First-principles data

HfCo<sub>3</sub>B<sub>2</sub> in P6/mmm / DFT-r2SCAN / density 10.41 g/cm³ / energy above competing phases 47 meV/atom / cohesive energy 5.98 eV/atom / states at Fermi level 0.33 per eV per atom
BeFe(BF<sub>4</sub>)F<sub>3</sub> in P1 / r2SCAN+U / volume 14 Å³/atom